At the GGA-PBEsol level, RuSrBaO<sub>4</sub> (I4mm, no. 107) shows a heat of formation of -2.16 eV atom⁻¹.
At the PET-OMat-S (machine-learned potential) level, MnP-type PdGe (Pnma, no. 62) shows a heat of formation of -0.45 eV atom⁻¹.
At the LDA level, LiAlTe2 (I-42d) (remark: doubtful: it includes the strain energy of another functional's geometry) shows a heat of formation of -0.68 eV atom⁻¹.
At the PW91 level, Sb<sub>3</sub>As (R3m, no. 160) shows a heat of formation of 0.01 eV atom⁻¹.
At the MACE-MPA-0 (machine-learned potential) level, GeSnO<sub>4</sub> (P2<sub>1</sub>/c, no. 14) shows a heat of formation of -1.77 eV atom⁻¹.
According to PET-OMat-S+D3(BJ) (machine-learned potential), Zn<sub>2</sub>Cd<sub>2</sub>SeS<sub>3</sub> (Fmm2, no. 42) has a heat of formation of -0.72 eV atom⁻¹.
At the GGA-PBE level, PbGe<sub>3</sub> (Cmcm, no. 63) shows a heat of formation of 0.14 eV atom⁻¹.
According to GGA-PBE, Zn<sub>2</sub>CuY (Fm-3m, no. 225) has a heat of formation of -0.23 eV atom⁻¹.
According to GGA-PBE, BiNaSO (I4<sub>1</sub>md, no. 109) has a heat of formation of -0.91 eV atom⁻¹.
According to GGA-PBE, WCrSi4 (C2/m) (remark: doubtful: it includes the strain energy of another functional's geometry) has a heat of formation of -0.33 eV atom⁻¹.
According to GGA-PBE, Al<sub>3</sub>CuNi<sub>2</sub> (Cmmm, no. 65) (remark: doubtful: it includes the strain energy of another functional's geometry) has a heat of formation of -0.50 eV atom⁻¹.
At the LDA level, Ir2PdNiGe4 (Pm) shows a heat of formation of -0.35 eV atom⁻¹.